Relaxed structures from a DFT study of TiF4 adsorbed on Si-terminated C54-TiSi2(111) precovered with 13.2 F per nm²

They can include metastable forms and reference structures, such as a clean host or a free molecule. Learned potentials proposed many of the starting structures, and made any amorphous part.

A slab (F22Si48Ti25), relaxed in rev-vdW-DF2 with the first 30 atoms held:
95
Lattice="11.8869 0 0 -3.2621 11.4608 0 0 0 27.5" pbc="T T F"
Si 0.07 2.651 6
Si 6.014 2.651 6
Si 2.945 6.471 6
Si 8.889 6.471 6
Si -0.123 10.292 6
Si 5.82 10.292 6
Si 3.042 1.896 6.934
Si 8.986 1.896 6.934
Si -0.026 5.716 6.934
Si 5.917 5.716 6.934
Si 2.849 9.536 6.934
Si 8.792 9.536 6.934
Ti 5.072 0.384 7.256
Ti 11.016 0.384 7.256
Ti 2.004 4.204 7.256
Ti 7.947 4.204 7.256
Ti -1.065 8.024 7.256
Ti 4.879 8.024 7.256
Ti -0.968 3.448 8.19
Ti 4.975 3.448 8.19
Ti 1.907 7.269 8.19
Ti 7.85 7.269 8.19
Ti -1.162 11.089 8.19
Ti 4.782 11.089 8.19
Si 1.062 1.936 8.512
Si 7.005 1.936 8.512
Si 3.937 5.757 8.512
Si 9.88 5.757 8.512
Si 0.868 9.577 8.512
Si 6.812 9.577 8.512
Si 4.012 1.188 9.439
Si 9.949 1.177 9.419
Si 0.955 5.016 9.406
Si 6.878 5.009 9.419
Si -2.122 8.844 9.438
Si 3.849 8.836 9.427
Si -0.166 7.271 9.642
Si 2.898 3.433 9.721
Si 8.83 3.462 9.668
Si 5.78 7.247 9.665
Si 2.721 11.062 9.672
Si 8.654 11.095 9.739
Si 5.904 2.666 10.643
Si 0.065 2.682 10.747
Si 2.898 6.524 10.676
Si 8.847 6.484 10.716
Si -0.247 10.304 10.656
Si 5.715 10.301 10.768
Ti 4.838 4.941 10.947
Ti 7.928 1.164 10.954
Ti -1.044 4.968 10.987
Ti 1.813 8.825 10.967
Ti 7.77 8.802 10.974
Ti 2.018 1.143 11.053
Ti 4.912 0.32 11.87
Si 9.823 2.726 11.873
Si 6.746 6.531 11.921
Ti -1.136 8.005 11.874
Ti 4.782 8.022 11.89
Ti 10.825 0.365 11.967
Ti 7.741 4.135 11.957
Ti 1.878 4.209 11.968
Si 0.89 6.537 11.988
Si 3.716 10.338 12.238
Si 3.982 2.64 12.262
Si -2.179 10.269 12.351
Si 6.576 1.695 13.192
Si 0.551 9.443 13.218
Si 4.707 5.643 13.3
Si 10.182 5.49 13.364
F 1.572 5.791 13.409
Si 1.361 1.631 13.459
F 6.728 3.346 13.639
F 3.909 7.096 13.665
F 0.678 11.078 13.672
F -0.275 1.335 13.771
F 1.206 3.302 13.753
F 8.596 5.122 13.792
F -1.82 7.141 13.754
F 6.442 11.184 13.848
F 3.868 3.048 13.886
F 5.886 8.75 13.96
F -2.523 10.348 13.978
Si 5.14 10.201 14.105
F 7.175 1.161 14.608
F 1.223 8.836 14.556
F -0.957 4.994 14.71
F 2.002 1.188 14.847
F 5.271 5.353 14.764
F 9.492 2.66 14.961
F 4.808 10.296 15.646
F 0.012 3.052 16.588
Ti 10.142 3.082 16.564
F 9.475 4.591 17.169
F 9.603 1.813 17.648

A slab (F22Si48Ti25), relaxed in rev-vdW-DF2 with the first 30 atoms held:
95
Lattice="11.8869 0 0 -3.2621 11.4608 0 0 0 27.5" pbc="T T F"
Si 0.07 2.651 6
Si 6.014 2.651 6
Si 2.945 6.471 6
Si 8.889 6.471 6
Si -0.123 10.292 6
Si 5.82 10.292 6
Si 3.042 1.896 6.934
Si 8.986 1.896 6.934
Si -0.026 5.716 6.934
Si 5.917 5.716 6.934
Si 2.849 9.536 6.934
Si 8.792 9.536 6.934
Ti 5.072 0.384 7.256
Ti 11.016 0.384 7.256
Ti 2.004 4.204 7.256
Ti 7.947 4.204 7.256
Ti -1.065 8.024 7.256
Ti 4.879 8.024 7.256
Ti -0.968 3.448 8.19
Ti 4.975 3.448 8.19
Ti 1.907 7.269 8.19
Ti 7.85 7.269 8.19
Ti -1.162 11.089 8.19
Ti 4.782 11.089 8.19
Si 1.062 1.936 8.512
Si 7.005 1.936 8.512
Si 3.937 5.757 8.512
Si 9.88 5.757 8.512
Si 0.868 9.577 8.512
Si 6.812 9.577 8.512
Si 4.009 1.193 9.435
Si 9.937 1.193 9.427
Si 0.977 5.01 9.433
Si 6.854 5.021 9.42
Si 3.822 8.844 9.415
Si -2.101 8.844 9.452
Si 2.922 3.409 9.695
Si 8.816 3.477 9.675
Si -0.151 7.23 9.678
Si 5.765 7.293 9.681
Si 2.711 11.095 9.665
Si 8.642 11.083 9.713
Si -0.223 10.307 10.649
Si 5.947 2.639 10.672
Si 0.043 2.712 10.699
Si 2.914 6.498 10.666
Si 8.839 6.502 10.744
Si 5.738 10.325 10.742
Ti 1.785 8.771 10.932
Ti 1.957 1.121 10.97
Ti 7.973 1.158 11.042
Ti 4.853 4.918 10.964
Ti -1.06 4.992 10.982
Ti 7.746 8.794 11.008
Ti 4.915 0.348 11.895
Ti 1.98 4.242 11.906
Si 6.731 6.518 11.907
Ti -1.118 7.989 11.908
Ti 4.689 7.99 11.945
Ti 10.902 0.398 11.951
Si 9.928 2.794 11.995
Ti 7.749 4.158 11.953
Si 0.915 6.48 12.036
Si 3.94 2.667 12.122
Si 3.633 10.305 12.074
Si -2.123 10.299 12.296
Si 0.616 9.372 13.231
Si 1.841 1.817 13.33
Si 7.329 9.269 13.327
F 10.574 1.94 13.393
Si 10.208 5.462 13.39
F 7.977 1.129 13.492
F 4.416 9.585 13.463
Si 6.362 1.575 13.624
F 6.766 3.236 13.602
F 3.831 7.094 13.647
F 1.11 3.282 13.722
F 0.684 11.014 13.669
F 8.612 5.093 13.793
F -1.791 7.115 13.788
F 6.914 10.844 13.759
Si 3.155 5.538 13.88
F -2.349 10.548 13.957
F 4.485 4.857 14.503
F 1.292 8.802 14.577
F -0.921 4.936 14.695
F 2.351 1.433 14.791
F 7.331 8.604 14.774
F 6.083 1.387 15.185
F 2.249 5.816 15.17
F 8.968 2.812 15.777
F 11.419 1.298 16.035
F 5.62 11.458 16.362
Ti 9.769 1.491 16.628
F 9.809 1.846 18.346

A slab (F22Si48Ti25), relaxed in rev-vdW-DF2 with the first 30 atoms held:
95
Lattice="11.8869 0 0 -3.2621 11.4608 0 0 0 27.5" pbc="T T F"
Si 0.07 2.651 6
Si 6.014 2.651 6
Si 2.945 6.471 6
Si 8.889 6.471 6
Si -0.123 10.292 6
Si 5.82 10.292 6
Si 3.042 1.896 6.934
Si 8.986 1.896 6.934
Si -0.026 5.716 6.934
Si 5.917 5.716 6.934
Si 2.849 9.536 6.934
Si 8.792 9.536 6.934
Ti 5.072 0.384 7.256
Ti 11.016 0.384 7.256
Ti 2.004 4.204 7.256
Ti 7.947 4.204 7.256
Ti -1.065 8.024 7.256
Ti 4.879 8.024 7.256
Ti -0.968 3.448 8.19
Ti 4.975 3.448 8.19
Ti 1.907 7.269 8.19
Ti 7.85 7.269 8.19
Ti -1.162 11.089 8.19
Ti 4.782 11.089 8.19
Si 1.062 1.936 8.512
Si 7.005 1.936 8.512
Si 3.937 5.757 8.512
Si 9.88 5.757 8.512
Si 0.868 9.577 8.512
Si 6.812 9.577 8.512
Si 4.022 1.213 9.424
Si 9.946 1.191 9.422
Si 0.932 5.02 9.411
Si 6.891 5.001 9.429
Si -2.146 8.849 9.437
Si 3.8 8.83 9.427
Si 2.885 3.453 9.689
Si 8.87 3.45 9.718
Si -0.173 7.295 9.658
Si 5.754 7.27 9.672
Si 2.719 11.096 9.699
Si 8.665 11.071 9.696
Si -0.14 10.362 10.609
Si 0.014 2.671 10.685
Si 5.979 2.68 10.71
Si 2.871 6.489 10.701
Si 8.872 6.529 10.725
Si 5.6 10.268 10.652
Ti 1.993 1.144 10.93
Ti 7.951 1.144 10.979
Ti -1.077 4.948 10.995
Ti 4.841 4.947 10.997
Ti 1.817 8.815 11.019
Ti 7.764 8.872 11.117
Si 6.756 6.512 11.848
Ti 10.989 0.317 11.917
Ti 4.966 0.416 11.916
Ti -1.133 8.055 11.897
Si 3.906 2.684 11.971
Ti 1.805 4.131 11.955
Ti 7.84 4.149 11.961
Si 0.846 6.506 11.988
Ti 4.715 7.962 11.958
Si 9.911 2.63 12.066
Si -1.933 10.373 12.14
Si 3.723 10.365 12.312
F 7.364 10.034 12.802
Si 0.563 9.524 13.226
Si 4.458 5.366 13.412
Si 10.175 5.492 13.389
F 1.467 5.736 13.413
F 1.033 3.102 13.649
F 7.036 3.07 13.673
F -1.835 7.163 13.738
F 0.641 11.151 13.702
F 8.575 5.139 13.81
F 3.908 6.912 13.764
Si 0.203 1.63 13.946
Si 6.003 1.746 13.878
F 5.65 8.631 14.072
Si 4.816 10.019 14.367
F 3.42 4.6 14.585
F 5.637 5.256 14.643
F 1.01 8.892 14.639
F 1.402 0.875 14.722
F -0.973 5.021 14.725
F 5.928 11.049 14.855
F 6.826 0.969 15.032
F 4.986 2.59 14.973
F 11.124 2.097 15.137
F 3.892 9.65 15.601
Ti 4.606 4.229 16.307
F 4.216 5.816 16.928
F 3.427 3.215 17.094
F 6.147 3.888 17.055

A slab (F22Si48Ti25), relaxed in rev-vdW-DF2 with the first 30 atoms held:
95
Lattice="11.8869 0 0 -3.2621 11.4608 0 0 0 27.5" pbc="T T F"
Si 0.07 2.651 6
Si 6.014 2.651 6
Si 2.945 6.471 6
Si 8.889 6.471 6
Si -0.123 10.292 6
Si 5.82 10.292 6
Si 3.042 1.896 6.934
Si 8.986 1.896 6.934
Si -0.026 5.716 6.934
Si 5.917 5.716 6.934
Si 2.848 9.536 6.934
Si 8.792 9.536 6.934
Ti 5.072 0.384 7.256
Ti 11.016 0.384 7.256
Ti 2.004 4.204 7.256
Ti 7.947 4.204 7.256
Ti -1.065 8.024 7.256
Ti 4.878 8.024 7.256
Ti -0.968 3.448 8.19
Ti 4.975 3.448 8.19
Ti 1.907 7.269 8.19
Ti 7.85 7.269 8.19
Ti -1.162 11.089 8.19
Ti 4.782 11.089 8.19
Si 1.062 1.936 8.512
Si 7.005 1.936 8.512
Si 3.937 5.757 8.512
Si 9.88 5.757 8.512
Si 0.868 9.577 8.512
Si 6.812 9.577 8.512
Si 3.995 1.186 9.437
Si 9.96 1.185 9.428
Si 0.964 5.017 9.434
Si 6.878 4.981 9.42
Si -2.111 8.828 9.434
Si 3.827 8.838 9.423
Si 5.748 7.253 9.636
Si 2.899 3.417 9.677
Si 8.879 3.455 9.727
Si -0.145 7.249 9.697
Si 2.734 11.078 9.662
Si 8.634 11.081 9.725
Si 5.915 2.676 10.624
Si -0.225 10.324 10.616
Si 0.018 2.658 10.686
Si 2.825 6.505 10.654
Si 8.877 6.474 10.726
Si 5.714 10.301 10.778
Ti 7.742 8.743 10.91
Ti 7.943 1.192 10.982
Ti -1.02 4.976 11.048
Ti 4.831 4.968 10.951
Ti 1.796 8.821 10.989
Ti 2.016 1.142 11.089
Ti 4.926 0.343 11.832
Si 6.731 6.49 11.841
Ti 1.929 4.194 11.885
Ti -1.141 8.031 11.893
Ti 4.738 7.961 11.905
Ti 10.842 0.387 11.975
Ti 7.763 4.112 11.967
Si 9.918 2.718 12.098
Si -2.275 10.217 12.111
Si 3.707 10.351 12.215
Si 4.03 2.672 12.26
Si 0.935 6.469 12.321
Si 6.576 1.767 13.172
Si 3.65 5.654 13.246
Si 0.528 9.542 13.263
Si 10.132 5.514 13.421
F 1.819 1.191 13.48
F 8.742 10.69 13.538
Si 0.323 1.906 13.635
F 6.629 3.427 13.62
F 3.591 7.36 13.55
F 0.596 11.225 13.562
F 0.964 3.469 13.651
F 8.513 5.177 13.768
F -1.876 7.178 13.757
F 3.808 2.886 13.892
F 5.838 8.753 13.949
F 0.93 6.66 13.968
F 6.28 11.263 13.956
Si 5.051 10.187 14.114
F 7.027 1.222 14.635
F 4.359 5.338 14.652
F 1.215 9.167 14.668
F -1.104 5.004 14.79
F 9.326 2.661 15.148
F 0.052 1.732 15.214
F 4.606 10.213 15.628
Ti 9.708 2.222 16.831
F 10.029 0.499 16.987
F -0.891 3.197 17.517
F 8.265 2.564 17.765

A slab (F18Si48Ti24), relaxed in rev-vdW-DF2 with the first 30 atoms held:
90
Lattice="11.8869 0 0 -3.2621 11.4608 0 0 0 27.5" pbc="T T F"
Si 0.07 2.651 6
Si 6.014 2.651 6
Si 2.945 6.471 6
Si 8.889 6.471 6
Si -0.123 10.292 6
Si 5.82 10.292 6
Si 3.042 1.896 6.934
Si 8.986 1.896 6.934
Si -0.026 5.716 6.934
Si 5.917 5.716 6.934
Si 2.849 9.536 6.934
Si 8.792 9.536 6.934
Ti 5.072 0.384 7.256
Ti 11.016 0.384 7.256
Ti 2.004 4.204 7.256
Ti 7.947 4.204 7.256
Ti -1.065 8.024 7.256
Ti 4.879 8.024 7.256
Ti -0.968 3.448 8.19
Ti 4.975 3.448 8.19
Ti 1.907 7.269 8.19
Ti 7.85 7.269 8.19
Ti -1.162 11.089 8.19
Ti 4.782 11.089 8.19
Si 1.062 1.936 8.512
Si 7.005 1.936 8.512
Si 3.937 5.757 8.512
Si 9.88 5.757 8.512
Si 0.868 9.577 8.512
Si 6.812 9.577 8.512
Si 4.01 1.193 9.435
Si 9.937 1.193 9.428
Si 0.977 5.01 9.433
Si 6.854 5.02 9.421
Si 3.822 8.844 9.415
Si -2.102 8.844 9.452
Si 2.922 3.408 9.695
Si 8.819 3.476 9.677
Si -0.151 7.23 9.678
Si 5.765 7.292 9.68
Si 2.711 11.095 9.664
Si 8.64 11.084 9.715
Si -0.223 10.307 10.648
Si 5.947 2.639 10.672
Si 0.041 2.711 10.699
Si 2.914 6.499 10.664
Si 8.839 6.501 10.744
Si 5.738 10.326 10.742
Ti 1.785 8.772 10.932
Ti 1.957 1.12 10.965
Ti 7.974 1.16 11.043
Ti 4.852 4.918 10.965
Ti -1.06 4.991 10.981
Ti 7.745 8.793 11.006
Ti 4.915 0.348 11.893
Ti 1.982 4.245 11.904
Si 6.731 6.517 11.907
Ti -1.119 7.99 11.908
Ti 4.689 7.991 11.944
Ti 10.897 0.397 11.958
Si 9.933 2.791 12.008
Ti 7.752 4.157 11.953
Si 0.914 6.481 12.036
Si 3.939 2.665 12.128
Si 3.634 10.307 12.074
Si -2.126 10.299 12.291
Si 0.613 9.376 13.23
Si 1.833 1.82 13.317
Si 7.327 9.268 13.326
F 10.58 1.942 13.405
Si 10.21 5.464 13.389
F 7.973 1.132 13.512
F 4.413 9.585 13.464
Si 6.361 1.575 13.626
F 6.767 3.237 13.607
F 3.832 7.098 13.644
F 1.107 3.288 13.711
F 0.679 11.018 13.668
F 8.616 5.08 13.8
F -1.798 7.115 13.787
F 6.908 10.836 13.767
Si 3.154 5.543 13.879
F -2.359 10.544 13.953
F 4.484 4.861 14.5
F 1.294 8.807 14.574
F -0.92 4.937 14.693
F 2.284 1.415 14.793
F 7.324 8.588 14.767
F 6.056 1.388 15.181
F 2.249 5.822 15.168
